Task: estimate the r2SCAN meta-GGA result for wurtzite AlN co-doped with Be (16.7% of cation sites) and Hf (16.7% of cation sites) (fully relaxed, single Al$_{32}$Be$_{8}$Hf$_{8}$N$_{48}$ SQS) (remark: the same calculation in r2SCAN+rVV10 missed its lab check).
Answer: piezoelectric coupling coefficient k$_{t}$^2 14.6 %

Task: estimate the DFT-LDA result for wurtzite AlN co-doped with Mg (25% of cation sites) and Ge (25% of cation sites) (fully relaxed, single Al$_{24}$Mg$_{12}$Ge$_{12}$N$_{48}$ SQS) (remark: the same calculation in r2SCAN+rVV10 missed its lab check).
Answer: piezoelectric coupling coefficient k$_{t}$^2 6.3 %

Task: estimate the r2SCAN+rVV10 result for wurtzite AlN containing 8.33 at.% lutetium relative to total cations ((0001) thin film under +1% biaxial strain, one quasirandom Al$_{44}$Lu$_{4}$N$_{48}$ supercell) (remark: this method missed its lab check).
Answer: piezoelectric coupling coefficient k$_{t}$^2 11.8 %

Q: What does DFT-LDA give for wurtzite GaN with Zn on 8.33% of the cation sites and Sn on 8.33% of the cation sites (stress-free, one quasi-random Ga40Zn4Sn4N48 cell) (remark: not checked against measurements)?
A: The piezoelectric coupling coefficient k$_{t}$^2 is 2.3 %.

Q: What does DFT (PBEsol) give for wurtzite ZnO co-doped with Na (4.17% of cation sites) and B (4.17% of cation sites) (fully relaxed, single Zn$_{44}$Na$_{2}$B$_{2}$O$_{48}$ SQS) (remark: not checked against measurements)?
A: The piezoelectric coupling coefficient k$_{t}$^2 is 6.4 %.

Task: estimate the r2SCAN+rVV10 result for wurtzite AlN co-doped with Zn (8.33% of cation sites) and Zr (8.33% of cation sites) (fully relaxed, single Al$_{40}$Zn$_{4}$Zr$_{4}$N$_{48}$ SQS) (remark: this method missed its lab check).
Answer: piezoelectric coupling coefficient k$_{t}$^2 8.5 %

Q: What does r2SCAN+rVV10 give for Be,O-codoped wurtzite Al$_{0.75}$Sc$_{0.25}$N with 8.33% of the cation sites occupied by Be and 8.33% of the anion sites by O (fully relaxed, single Al$_{32}$Sc$_{12}$Be$_{4}$N$_{44}$O$_{4}$ SQS) (remark: this method missed its lab check)?
A: The piezoelectric coupling coefficient k$_{t}$^2 is 18.3 %.

Task: estimate the DFT (PBEsol) result for wurtzite GaN alloyed with Sc at 33.3% of cation sites, with Sc filling contiguous (0001) planes in turn (fully relaxed Ga$_{32}$Sc$_{16}$N$_{48}$ supercell) (remark: not checked against measurements).
Answer: piezoelectric coupling coefficient k$_{t}$^2 3.0 %

Q: What does DFT (PBEsol) give for wurtzite AlN with Zn on 8.33% of the cation sites and Ti on 8.33% of the cation sites ((0001) film at +2% biaxial strain, one quasi-random Al40Zn4Ti4N48 cell) (remark: the same calculation in r2SCAN+rVV10 missed its lab check)?
A: The piezoelectric coupling coefficient k$_{t}$^2 is 16.4 %.

Task: estimate the DFT (PBEsol) result for wurtzite GaN containing 33.3 at.% lanthanum relative to total cations ((0001) thin film under 0% biaxial strain, one quasirandom Ga$_{32}$La$_{16}$N$_{48}$ supercell) (remark: not checked against measurements).
Answer: piezoelectric coupling coefficient k$_{t}$^2 3.4 %

Task: estimate the DFT (PBEsol) result for wurtzite AlN co-doped with Zn (8.33% of cation sites) and Zr (8.33% of cation sites) ((0001) thin film under -2% biaxial strain, one quasirandom Al$_{40}$Zn$_{4}$Zr$_{4}$N$_{48}$ supercell) (remark: the same calculation in r2SCAN+rVV10 missed its lab check).
Answer: piezoelectric coupling coefficient k$_{t}$^2 5.6 %

Q: What does DFT (PBEsol) give for wurtzite-structure AlN with 6.25% anion-site occupancy by oxygen and 2.08% charge-compensating metal-site vacancies ((0001) epilayer, biaxial strain ε$_{∥}$ = +2%, cell contents Al$_{47}$N$_{45}$O$_{3}$) (remark: the same calculation in r2SCAN+rVV10 missed its lab check)?
A: The piezoelectric coupling coefficient k$_{t}$^2 is 13.2 %.